DFT results

formula & symmetry & functional & energy at which optical absorption first reaches 10 per micrometre [eV] & R(589 nm) [%] & RI at 589 nm & Im(ñ) at 589 nm & RI at 193 nm & Im(ñ) at 193 nm \\
\hline
Cd4SiGeSe8 & Amm2, orthorhombic & DFT (PBEsol) & 2.312 & 28.02 & 3.226 & 0.259 & 1.968 & 2.006 \\